1. monoclinic YIr3 [C2/m, no. 12]: optPBE-vdW (remark: doubtful: it includes the strain energy of another functional's geometry) formation energy per atom -0.61 eV atom⁻¹
2. CuInS2 [Pnma], (100) surface, 12.8 Å film: N12 electron affinity (EA) 4.70 eV; vs experiment: CuInS2 (chalcopyrite, I-42d): electron affinity 4.04 eV